non-crystalline InGaZnO4 formed by cooling at 3 kelvin per picosecond, In atom (bonded to 5 O; 3.51 Å from the defect) at interstitial H (charge -1; as a hydroxyl; nearest metals In at 2.5 Å, In at 2.5 Å, In at 2.7 Å, Zn at 2.8 Å and Zn at 2.8 Å) / LAK on r2SCAN geometries (remark: such values missed their lab check, which had only other elements; a learned potential made the glass; it may ionize in a larger cell; metals trap two of the electrons, and in HSE06 such forms are almost never as stable as charge +1; includes a lasting rearrangement of the glass; the sign means little, as η is near 1) / quadrupole coupling constant C_Q of ¹¹⁵In 297 MHz